[vdW-DF-cx] Mo4Ta2C3N3 [P3m1]: density of states within about 0.4 eV of the Fermi energy = 0.384 states/eV per atom
[optB88-vdW] ordered ScHf0.5Zr0.5Ti2Sb2 [Amm2]: density of states within about 0.4 eV of the Fermi energy = 0.922 states/eV per atom
[PBEsol] ordered ZrNbAl0.25Ga0.75 [Amm2]: density of states within about 0.4 eV of the Fermi energy = 0.780 states/eV per atom, highest Γ-point phonon frequency of the simulation cell = 338.7 cm⁻¹
[r2SCAN+SOC] ordered W0.5Mo0.5Si1.75Ge0.25 [I4mm], 1.5 GPa: density of states within about 0.4 eV of the Fermi energy = 0.106 states/eV per atom
[optB86b-vdW] Lu2SiGeS2 [P-4m2]: density of states within about 0.4 eV of the Fermi energy = 0.292 states/eV per atom
[HSE03] NiRuY4 [I422]: density of states within about 0.4 eV of the Fermi energy = 0.957 states/eV per atom
[HSE06] AlAuNb [Cmcm]: density of states within about 0.4 eV of the Fermi energy = 0.463 states/eV per atom
[PBEsol] A15 Mo3Ge [Pm-3n]: density of states within about 0.4 eV of the Fermi energy = 0.480 states/eV per atom
[HSE06] WC-type vanadium nitride [P-6m2]: density of states within about 0.4 eV of the Fermi energy = 0.073 states/eV per atom
[TM] Al8La3Ba [P3m1]: density of states within about 0.4 eV of the Fermi energy = 0.609 states/eV per atom
[vdW-DF-cx] GaY3N [Pm-3m]: density of states within about 0.4 eV of the Fermi energy = 0.371 states/eV per atom
[HSE06] GaIn2Co6Sc3 [C2/m]: density of states within about 0.4 eV of the Fermi energy = 0.220 states/eV per atom
[PBEsol] Cu4Pd3Zn [Im-3m]: density of states within about 0.4 eV of the Fermi energy = 0.358 states/eV per atom, highest Γ-point phonon frequency of the simulation cell = 256.7 cm⁻¹
[r2SCAN+SOC] SnMn3 [P4mm]: density of states within about 0.4 eV of the Fermi energy = 0.641 states/eV per atom, maximum site-projected spin moment = 3.365 Bohr magnetons, largest magnitude of the atomic orbital moment μL = 0.015 Bohr magnetons [expt.: SnMn3 (phase not stated): ordered moment = 3 μB (for Mn, approximate, non-collinear 120 degree order)]
[rVV10] ordered Hf0.75Zr0.25Se1.25Te0.75 [P3m1], with the lattice vectors of Hf3TiSe5Te3: density of states within about 0.4 eV of the Fermi energy = 0.260 states/eV per atom
[vdW-DF-cx] Hf2AlSi2 [C2/m]: density of states within about 0.4 eV of the Fermi energy = 0.407 states/eV per atom